## Cs3PbGe2Br9 in P-3m1, No. 164
r²SCAN+rVV10 results
per-atom electron population of the occupied Cs(5p) states: 6.0
occupied Cs 5p band center relative to the valence band maximum: -8.75 eV
per-atom electron population of the occupied Pb(6s) states: 1.9
occupied Pb 6s band center relative to the valence band maximum: -7.99 eV
per-atom electron population of the occupied Pb(6p) states: 1.5
per-atom electron population of the occupied Ge(4s) states: 1.9

## titanium oxide Ti13O22 in P-1, No. 2
r²SCAN+U results
energy separation to the next valence band of the same spin: 0.01 eV